Simulation summary

Calculations on an In atom (bonded to 6 O at 2.05 to 2.34 Å) in low-density a-InGaZnO$_{4}$ (ρ = 5.24 g/cm³) (non-defective cell, melt-quench realization 5) with r2SCAN meta-GGA (remark: such values missed their lab check, which had only other elements; a learned potential made the glass) yield a nuclear quadrupole interaction constant C_Q(¹¹⁵In) of -289 MHz and an EFG tensor asymmetry of 0.78.
Calculations on hexafluoroacetylacetone (enol) adsorbed on TiN(111), with a full layer of O in the places of the next N (molecular adsorption, coverage 1.08 nm⁻²) with rev-vdW-DF2 (remark: not checked against measurements; an idealized termination; a bond of the surface opens) yield an E$_{ads}$ (negative for stable adsorption) of -0.62 eV.